Calculated properties

Formula  System  Theory  Remark  Energy of mixing from SnGeS2Se2 and SnGeS2Te2 as such sheets [meV/atom]
Sn₂Ge₂S₄TeSe₃  2D sheet  PBE+D3(BJ)  doubtful: it includes the strain energy of another functional's geometry  -3.067